{"formula": "CrB-type HfNi", "case": "double counting: fixed, kelvin: 600, wavelength: 633", "xc": "r2SCAN+DMFT at 600 K with a fixed double counting", "PM-phase bandgap E_g in the DMFT calculation of optical spectra [eV]": 0.0, "reflectance at a wavelength of 633 nm from dynamical mean-field theory [%]": 56, "DMFT absorption coefficient at 633 nm [per μm]": 66.4, "∫σ_DMFT(ω)dω/∫σ_band(ω)dω for ħω below 0.5 eV [%]": 100, "DMFT-calculated solar-weighted absorptance of the optically smooth metal [%]": 40, "daylight transmittance of a 10 nm film of the metal from dynamical mean-field theory [%]": 23}